amorphous mixed oxide of indium, gallium and zinc in the atomic proportions 3:2:1, Ga atom (with a share of the trapped electrons; neighbours O at 1.87, 1.91 and 1.93 Å; nearest metal In at 2.68 Å; 1.56 Å from the defect) at an O vacancy holding one H (charge -1; as H on metal; the missing O was bonded to 3 In and 1 Ga; nearest metals Ga at 1.6 Å, In at 1.7 Å, In at 2.3 Å, In at 2.5 Å and Ga at 3.7 Å)
functional: LAK on r2SCAN geometries
remark: such values missed their lab check; a learned potential made the glass; it may ionize in a larger cell; metals trap two of the electrons, and in HSE06 such forms are almost never as stable as charge +1
⁷¹Ga quadrupole coupling constant (C_Q): -21.5 MHz
asymmetry parameter η of the electric field gradient tensor: 0.30

Hf substituting for Al at the 180° domain wall on (112̄0) in wurtzite AlN, armchair IDB, q = +1, 1 defect per 107 Å² of wall, rigid planar wall motion
functional: HSE06 on r2SCAN+rVV10 geometries
remark: not checked against measurements; uncorrected for its images' field, which can attract the wall
easier-direction activation barrier for a domain-wall step across the defect: 1.749 eV
barrier to the wall stepping through the defect in the less favourable direction: 1.749 eV
Ea for domain-wall motion past the defect (overall, easy direction): 2.057 eV
overall migration barrier of the domain wall past the defect in the harder direction: 2.057 eV

a parallel bilayer of SnS2 on H-MoTe2 sliding from AbA BcA to AbA CaB stacking, sites lettered from the bottom, anions in capitals, strained to a common lattice
functional: rev-vdW-DF2
remark: not checked against measurements; rough, as the gap is nearly or fully closed
change in the electrostatic potential rise from the vacuum below to the vacuum above: 84.1 mV
2D switchable OOP polarization (half the absolute change in dipole moment per area): 0.372 pC/m

polar orthorhombic (Pca21) Hf0.5Zr0.5O2 with Ca on 3.12% of the cation sites and compensating vacancies on 1.56% of the O sites, (001) film at +3% biaxial strain, one quasi-random Zr16Hf15CaO63 cell
functional: r2SCAN+rVV10
remark: not checked against measurements
average clamped static dielectric constant: 27.3
clamped out-of-plane dielectric constant of the film (static): 28.7
mean optical dielectric constant: 4.81
low-frequency dielectric constant along [100], the long axis, at constant strain: 21.5
strain-clamped static dielectric constant εbb: 31.6
ε33^S (static, polar axis c): 28.7

Ge(100)-(2×1), with one OH and one H on each dimer, and every OH on the same side of the row, band of the O-H stretch of OH bonded to Ge and Hf (one mode per cell) at the reacting site after the step O-H* + HfCl4 → O-HfCl3* + HCl, 1.3 nm² cell
functional: DFT-PBEsol
remark: the product may have lower forms
harmonic wavenumber: 3463 cm⁻¹

pristine RuAl (110) facet, intact adsorbed WCl5, adsorbed at a surface density of 1.00 × 10¹⁴ per cm²
functional: r2SCAN on r2SCAN+rVV10 geometries
remark: at best metastable, as a reacted form is lower
work function Φ of the adsorbate/substrate system: 5.66 eV

hydroxylated monoclinic HfO₂(001) with a bridging OH coverage of 7.6 per nm², etch step *Hf + *OH + HF(g) + H2O(g) → *Hf-F + H2O(g) + H2O(g) (HF turning OH into H2O, with H2O as the proton's relay), 1.06 nm² surface cell
functional: ωB97M-V//r2SCAN+rVV10
remark: not checked against measurements; a lower path may exist; the barrier may be largely the molecule's release from another site
activation barrier relative to the adsorbed state: 0.16 eV
relative energy of the transition state, with the separated reactants as zero: -1.33 eV
reverse barrier from the adsorbed products: 0.29 eV

amorphous mixed oxide of indium, gallium and zinc in the atomic proportions 2:1:1, Ga atom (neighbours O at 1.82, 1.83, 1.86 and 1.92 Å; nearest metal Zn at 3.03 Å; 2.09 Å from the defect) at an O vacancy (charge +2; the missing O was bonded to 1 In, 2 Ga and 1 Zn; nearest metals Ga at 2.1 Å, Ga at 2.2 Å, In at 2.7 Å, Ga at 3.0 Å and Zn at 3.1 Å)
functional: HSE06 ΔSCF on r2SCAN geometries
remark: not checked against measurements; a learned potential made the glass; includes a lasting rearrangement of the glass; without the cell's charged background, about 0.2 eV higher per unit of positive charge
gallium 2p core-level binding energy minus its mean value in the film without defects: 0.17 eV

NiCl₂(101̄4) carrying one additional NiCl₂ formula unit, added Ni atom (originally bonded to 4 Cl) carrying 1 py (py = pyridine), 1.44 nm² surface cell
functional: r2SCAN+rVV10
Bader charge q of the nickel atom: 1.11 e
total ligand charge from Bader analysis: 0.16 e
displacement of the Ni atom away from the surface: 0.65 Å
shortest Ni-surface bond distance, d_min: 2.20 Å
number of bonds anchoring the nickel atom to the surface that remain: 3

surface reaction SiH(CH₃)₂_ads → Si(CH₃)₂_ads + H_ads on single-crystal Mo(110)
functional: rev-vdW-DF2
r(Si···H) of the scissile bond in the transition structure: 2.05 Å
rigid-slab imaginary frequency at the first-order saddle point, given as a positive number: 474 cm⁻¹
net QTAIM charge on the adsorbate in the transition state: -0.48 e
zero-point energy correction to the forward activation energy: -0.08 eV

gaseous Mo(allyl), name: (allyl)molybdenum
functional: r2SCAN-D4//ωB97X-D3(BJ)
remark: not checked against measurements
vertical ionization energy: 6.59 eV
adiabatic ionization energy: 6.09 eV
vertical electron affinity: 0.59 eV

gaseous AlMe2(SiCl3), name: dimethyl(trichlorosilyl)aluminium
functional: B2GP-PLYP-D3(BJ)//ωB97X-D3(BJ)
remark: not checked against measurements
vertical ionization energy: 9.41 eV
adiabatic ionization energy (rearranged cation): 8.33 eV
vertical electron affinity: 0.37 eV
adiabatic electron affinity Eea: 1.06 eV
vertical detachment energy of the anion: 1.89 eV